Within HSE06 hybrid DFT, Ag1 Al1 Br1 Ga1 S3 in Cm (m/n superlattice, m = 1, n = 1) is found to have a calculated bandgap of 2.75 eV.
Pd3 S1 in Cmcm was studied in HISS, where its calculated bandgap equals 0.00 eV.
Zn2SSe in I-42d was studied in r2SCAN meta-GGA, where its calculated bandgap equals 2.25 eV.
As measured, InP (cubic (-43m), F-43m) has a band gap of 1.35 eV. InP in P42/mnm was studied in HSE06 hybrid DFT, where its calculated bandgap equals 1.51 eV.
Ir2 S1 Se1 Sn2 in Pc (m/n superlattice, m = 2, n = 2) was studied in DFT-LDA, where its calculated bandgap equals 0.60 eV.
Within DFT-LDA, C1 Hf3 N1 Zr3 in P312 (m/n superlattice, m = 2, n = 2) is found to have a calculated bandgap of 0.00 eV.
As1 Ga2 In2 N3 in P3m1 was studied in DFT-LDA, where its calculated bandgap equals 0.00 eV.
A free-standing 2D crystal of ordered In$_{0.5}$Ga$_{0.5}$Se (180°-twisted bilayer, Se-on-Se stacking) was studied in HSE06+D3(BJ), where its calculated bandgap equals 2.06 eV.
Within r2SCAN meta-GGA, Co2 Fe1 Ru1 Sc8 in P2$_{1}$2$_{1}$2 (m/n superlattice, m = 2, n = 2) is found to have a calculated bandgap of 0.00 eV.
La2FeRuGe2 in P-4m2 (1 + 1 superlattice) was studied in v2-sregTM, where its calculated bandgap equals 0.00 eV.
Hf1 O6 Pb2 Zr1 in Amm2 (m/n superlattice, m = 1, n = 1) was studied in HSE06@PBE, where its calculated bandgap equals 3.67 eV.
Within HSE06 hybrid DFT, Ge3 Si1 Ta1 Zr1 in Pmm2 (m/n superlattice, m = 2, n = 2) is found to have a calculated bandgap of 0.00 eV.
A free-standing 2D crystal of At2 Pb1 (180°-twisted bilayer, At-on-At stacking) was studied in rVV10, where its calculated bandgap equals 1.67 eV.
Within HSE06 hybrid DFT, Ag1 Au1 Pt6 in P4/mmm (m/n superlattice, m = 1, n = 1) is found to have a calculated bandgap of 0.00 eV.
Within HSE06 hybrid DFT, Co2 Ir3 Zn3 in Pmmn (m/n superlattice, m = 2, n = 2) (remark: doubtful: the cell isn't fully relaxed) is found to have a calculated bandgap of 0.00 eV.
Cu1 Ni1 Rh4 W2 in P4/mmm (m/n superlattice, m = 1, n = 1) was studied in r2SCAN meta-GGA, where its calculated bandgap equals 0.00 eV.
Within HISS+SOC, VPdPt4 in C2/m is found to have a calculated bandgap of 0.00 eV.
Within r2SCAN+rVV10, Hf1 Si1 Ta1 in Pnma is found to have a calculated bandgap of 0.00 eV.
In experiments on Au1 Ta3 (A15, Pm-3n), the band gap is 0 eV (a metal, no gap). Au1 Ta3 in P4/mmm was studied in rSCAN, where its calculated bandgap equals 0.00 eV.
Within DFT-LDA, Ag1 Cu1 O4 Y2 in P-6m2 (m/n superlattice, m = 1, n = 1) is found to have a calculated bandgap of 2.21 eV.
In1 K2 O4 Sc1 in P-3m1 (m/n superlattice, m = 1, n = 1) was studied in DFT-LDA, where its calculated bandgap equals 2.96 eV.
B2 Ir3 Pu1 in P6/mmm was studied in HSE06 hybrid DFT, where its calculated bandgap equals 0.00 eV.
Within DFT (PBEsol), Rh1 Sb1 Ta6 in P-4m2 (m/n superlattice, m = 2, n = 2) is found to have a calculated bandgap of 0.00 eV.
Bi1 Cs2 Pd1 Sb1 in Amm2 (m/n superlattice, m = 1, n = 1) was studied in DFT-LDA, where its calculated bandgap equals 0.59 eV.
Ag1 Cd1 Na1 S1 Se1 in P3m1 (m/n superlattice, m = 1, n = 1) was studied in CAM-B3LYP, where its calculated bandgap equals 3.14 eV.
Within DFT (PBEsol), CdSnSe in Cmme is found to have a calculated bandgap of 0.00 eV.
Within HSE06 hybrid DFT, In2 Nb1 O8 V1 in Amm2 (m/n superlattice, m = 1, n = 1) is found to have a calculated bandgap of 4.76 eV.
Measurements on Mg0.5Zn0.5O (alloy) find a band gap of 4.5 eV (film, metastable solid solution). ordered Mg$_{0.5}$Zn$_{0.5}$O in P3m1 (m/n superlattice, m = 1, n = 1) was studied in EV93, where its calculated bandgap equals 2.23 eV.
Ta2NiIrP2 in Pmn21 (2 + 2 superlattice) was studied in r2SCAN meta-GGA, where its calculated bandgap equals 0.00 eV.
Within PBEsol+DMFT, Mo1 S3 Se1 Ta1 in Pmc2$_{1}$ is found to have a calculated bandgap of 0.00 eV.
As measured, In2O3 (Ia-3) has a band gap of 2.6 eV. Within HSE06 hybrid DFT, diindium trioxide in P-3m1 is found to have a calculated bandgap of 2.16 eV.
Hf3 Nb3 Si2 in R-3 (m/n superlattice, m = 2, n = 2) was studied in MVS, where its calculated bandgap equals 0.00 eV.